Simulation summary

Within r2SCAN+rVV10, the point defect Li_Cr (12-fold site) in cubic Cr23C6 [#225] (substitution level 1/23) is found to have a ΔE_sub of -0.31 eV. Co substituting for Ni in RuPt2NiAl4 [I4/mmm] (1 in 4) was studied in r2SCAN, where its ΔE_sub equals 0.33 eV. Within MACE-MPA-0 (machine-learned potential), Al substituting for Zr (site 1 of 2) in Zr2WTi2C5 [R3m] (1 in 8) is found to have a ΔE_sub of 2.89 eV. The point defect C_As (site 3 of 5) in monoclinic In4Ga4P3As5 [#6] (substitution level 1/10) was studied in r2SCAN (remark: doubtful), where its ΔE_sub equals 2.83 eV. In substituting for Sb in Pt6CuSb [Fm-3m] (1 in 4) was studied in HSE06 (remark: doubtful), where its ΔE_sub equals -0.57 eV. Within PBEsol, Sr substituting for La in LaYBi [I4/mmm] (1 in 10) is found to have a ΔE_sub of 0.70 eV. Within LDA, the point defect P_S (site 3 of 3) in orthorhombic Pb6S5Se [#47] (substitution level 1/10) (remark: doubtful: it includes the strain energy of another functional's geometry) is found to have a ΔE_sub of 1.75 eV. The point defect Se_Te (next to 3 Ag and 1 Te) in triclinic Ag2Te2S [#2] (substitution level 1/12) was studied in LDA (remark: doubtful: it includes the strain energy of another functional's geometry), where its ΔE_sub equals -0.07 eV. Within PET-OMat-S (machine-learned potential), Pb substituting for Mo in Hf2MoPd [P4/mmm] (1 in 8) is found to have a ΔE_sub of 0.95 eV. Ca substituting for Sc in LiSc2RuO6 [P21/c] (1 in 8) was studied in PBEsol (remark: not the ground state), where its ΔE_sub equals 2.42 eV. Within r2SCAN+D3(BJ)-ATM, the point defect Li_Mg (4-fold site) in trigonal Mg3Nb6O11 [#164] (substitution level 1/9) is found to have a ΔE_sub of 1.14 eV. Within r2SCAN+rVV10, As substituting for Bi (next to 1 Sb and 5 Se) in Bi3SbSe3 [P21/m] (1 in 12) is found to have a ΔE_sub of 0.81 eV. P substituting for S (4-fold site) in Sc3S4 [P-1] (1 in 16) was studied in r2SCAN+D3(BJ)-ATM, where its ΔE_sub equals 1.88 eV. Within PBEsol, the point defect In_Nb in a sheet of NbTe2 (substitution level 1/12) is found to have a ΔE_sub of 1.91 eV. The point defect P_O (1-fold site) in rhombohedral Ag3AsO4 [#161] (substitution level 1/16) was studied in PBEsol, where its ΔE_sub equals 1.73 eV. Within N12, the point defect Br_Se in tetragonal HgZnSe2 [#115] (substitution level 1/16) (remark: doubtful: it includes the strain energy of another functional's geometry) is found to have a ΔE_sub of 0.37 eV.